Computed values

With PBE0, we obtain for KMg(CO3)(HCO3)·H2O (P1, No. 1) a theoretical density of 2.30 g cm⁻³.